Computed values

| Compound | Space group | System | Functional | Remark | Result |
|---|---|---|---|---|---|
| Sr₂TiO(PO₄)₂ | Cc | V_{O} defect, site at 0.0 0.21 0.0, multiplicity 4, Wyckoff letter a | r2SCAN with HSE06 band edges | further charges may be stable | 300 K emission peak width (FWHM) for capture of a VBM hole by the +1 charge state 0.76 eV |
| AgBiS2 | R-3m | S vacancy | r2SCAN with HSE06 band edges | further charges may be stable | 300 K emission peak width (FWHM) for capture of a VBM hole by the +1 charge state 0.30 eV |
| Zn₂TeSe | P3m1 | vanadium incorporated on the zinc sublattice, Wyckoff site 1b, x = 1/3, y = 2/3, z = 0.47 | r2SCAN+rVV10 with HSE06 band edges | - | PL FWHM (300 K, electron capture, initial charge +1) 0.28 eV |
| GaAlO3 | R32 | Pm on Ga's site | r2SCAN with HSE06 band edges | further charges may be stable | PL FWHM (300 K, electron capture, initial charge +1) 0.83 eV |
| La3BO3N2 | Pnma | N on O's site, site 4c at 0.4 0.25 0.42 | r2SCAN with HSE06 band edges | - | PL FWHM (300 K, electron capture, initial charge 0) 0.57 eV |
| clinoenstatite (MgSiO3) | P21/c | N on O's site, site 4e at 0.39 0.22 0.51 | r2SCAN with HSE06 band edges | - | PL FWHM (300 K, electron capture, initial charge 0) 0.85 eV |
| Y₂TeSe₂ | Immm | Fe_{Y} defect | r2SCAN+rVV10 with HSE06 band edges | - | PL FWHM (300 K, electron capture, initial charge 0) 0.30 eV |
| β-GaS | - | As_{S} defect | r2SCAN+rVV10 with HSE06 band edges | - | PL FWHM (300 K, electron capture, initial charge 0) 0.32 eV |